First-principles data

| compound | symmetry | theory | heat of formation [eV per atom] | experiment |
|---|---|---|---|---|
| nickeline (NiAs) | - | DFT-r2SCAN | -0.3 | formation enthalpy = -0.373 eV/atom (hexagonal, 298 K) |
| ScCrO4 | I4_1/amd, no. 141 | DFT-HSE06 | -2.4 | - |
| ScTaW2C4 | Pnnm | DFT-r2SCAN | -0.5 | - |
| Ir2TaGa | P4/mmm | DFT-r2SCAN | -0.5 | - |
| LiAs | P3221 | DFT-r2SCAN | -0.5 | - |
| Hf3Ti3N5 | C2/m | DFT-r2SCAN | -1.8 | - |
| Ba7InV16O40(SeO3)8 | Pmn2_1, no. 31 | DFT-r2SCAN | -2.3 | - |
| Ba9PbBi16O34 | P1 | DFT-r2SCAN | -1.8 | - |
| Ni2SiO4 | Pnma, no. 62 | r2SCAN+U | -2.0 | formation enthalpy = -1405.2 kJ/mol, or -2.0806 eV/atom (olivine, 298.15 K) |
| MgTi2N2 | P4/nmm | DFT-r2SCAN | -1.5 | - |
| Cs2GeSe3 | C2/m, no. 12 | r2SCAN+rVV10 | -1.1 | - |
| TiV4O12 | R-3, no. 148 | DFT-r2SCAN | -2.6 | - |
| Li4IrPtGa2 | R3m, no. 160 | DFT-r2SCAN | -0.6 | - |
| NaLi17O9 | Imm2, no. 44 | DFT-r2SCAN | -1.9 | - |
| KBa2Nb2MoO9 | P-3m1, no. 164 | r2SCANh | -2.9 | - |
| TiTaNbC3 | Imm2, no. 44 | DFT-r2SCAN | -0.8 | - |
| MgSnS3 | Cmc2_1, no. 36 | rev-vdW-DF2 | -0.8 | - |
| PbSn3Nb4O12F4 | P1, no. 1 | r2SCAN+rVV10 | -2.6 | - |
| Cs3TlNi2Te4 | Cmcm, no. 63 | DFT-r2SCAN | -0.7 | - |
| BiAsO3 | P2_1/c, no. 14 | DFT-r2SCAN | -1.3 | - |
| SrTh3Sb2 | P4/nmm, no. 129 | r2SCAN+rVV10 | -0.8 | - |
| ordered Mg0.5Zn0.5Se | P-4m2, no. 115 | DFT-r2SCAN | -1.1 | - |
| K2Ag | P-3m1, no. 164 | r2SCAN+rVV10 | 0.2 | - |
| Tb3BiO7 | Cmcm, no. 63 | DFT-HSE06 | -2.8 | - |